{"compound": "InZrRh₂", "space_group": "Fm3̄m", "method": "PBE", "net spin moment [μ_B/atom]": 0.0}
{"compound": "NiCoHf₄", "space_group": "I422", "method": "r2SCAN", "net spin moment [μ_B/atom]": 0.2}
{"compound": "CaSnB₂O₆", "space_group": "R3̄c", "method": "r2SCAN", "net spin moment [μ_B/atom]": 0.0}
{"compound": "RbCr5S8", "space_group": "C2/m", "method": "r2SCAN", "net spin moment [μ_B/atom]": 0.0}
{"compound": "GaIrTi", "space_group": "Pnma", "method": "r2SCAN", "net spin moment [μ_B/atom]": 0.0}
{"compound": "La3WN5", "space_group": "I4/mcm", "method": "r2SCAN", "net spin moment [μ_B/atom]": 0.0}
{"compound": "Cr₃K₂F₉", "space_group": "P1", "method": "r2SCAN+U", "net spin moment [μ_B/atom]": 0.8}
{"compound": "AgP₂O₆", "space_group": "P2/m", "method": "r2SCAN", "net spin moment [μ_B/atom]": 0.0}
{"compound": "Zn₂CaP₂", "space_group": "P3̄m1", "method": "PBE", "net spin moment [μ_B/atom]": 0.0}
{"compound": "TiFeMg₂O₆", "space_group": "R3", "method": "PBE", "net spin moment [μ_B/atom]": 0.2}
{"compound": "PtGdAs", "space_group": "P6̄m2", "method": "r2SCAN", "net spin moment [μ_B/atom]": 2.4}
{"compound": "CoMnThP₂", "space_group": "I4/mmm", "method": "r2SCAN", "net spin moment [μ_B/atom]": 0.0}